[HSE06 hybrid DFT] rhombohedral GaNbF6 in #148: theoretical maximum gap around the Fermi energy = 4.146 eV, theoretical E_LUMO − E_HOMO = 4.146 eV
[PET-OMat-S+D3(BJ) (machine-learned potential)] SrCa5Se6 in C2/m: G_H = 33.83 GPa, VRH-averaged elastic modulus E = 82.50 GPa, Poisson's ratio ν_H in the Hill approximation = 0.219, speed of sound (longitudinal, polycrystalline) = 4.832 km s⁻¹, transverse elastic wave velocity in the polycrystal = 2.897 km s⁻¹, elastic Debye temperature θ_D = 321.5 K
[BEEF-vdW] orthorhombic NiNbTe5 in #63, atomically thin sheet, 2L (remark: doubtful): electron work function = 4.95 eV
[HSE06 hybrid DFT] monoclinic Al3Cu6Eu2Ba in #12: total magnetic moment per atom = 1.24 μ_B/atom